Simulation summary

With HSE06 ΔSCF on r²SCAN+rVV10 geometries, we obtain for a surface In atom (bonded to 4 O, and to Cl of the adsorbate; 1.1 Å below the adsorbate-free surface's top heavy atom) beside intact adsorbed ZnCl2 on bare non-crystalline InGaZnO4 (adsorbed at an areal density of 0.86/nm²) (remark: its lab check passed, but had no case like this; one small patch, and a learned potential made the glass; its calibration, in a metal, may not carry over) a core-level In 3d5/2 binding energy (from the vacuum level of the adsorbate-free surface, calibrated to one measured line) of 450.62 eV.